DFT results

LiCN (lithium cyanide) (No. 62) by MN15-L (remark: doubtful) => hole mass (harmonic mean over directions) 3.723 m_e
PbCdSSe (No. 8), in the PbHgSSe lattice by PBEsol => hole mass (harmonic mean over directions) 0.313 m_e
ordered Mg0.25Cd0.25Zn0.5S (No. 160), (0001) in-plane biaxial strain of +0.75% by LDA => hole mass (harmonic mean over directions) 0.489 m_e
C16H11IO (P1) by TM => hole mass (harmonic mean over directions) 2.479 m_e